DFT results

* V<sub>3</sub>Mn<sub>2</sub>Pb<sub>2</sub>NaO<sub>12</sub> [I4<sub>1</sub>/acd], temperature: 300: r2SCAN+U r2SCAN+U BTE 4ph share of heat-carrying phonon scattering at T = 300 K 19.8 %, thermal-conductivity-weighted median phonon mean free path Λ<sub>50</sub> at 300 K (Boltzmann transport, r2SCAN with Hubbard U) 1.7 nm
* Al<sub>3</sub>FeO<sub>6</sub> [R3], temperature: 300: r2SCAN+U r2SCAN+U BTE 4ph share of heat-carrying phonon scattering at T = 300 K 2.7 %, thermal-conductivity-weighted median phonon mean free path Λ<sub>50</sub> at 300 K (Boltzmann transport, r2SCAN with Hubbard U) 68.4 nm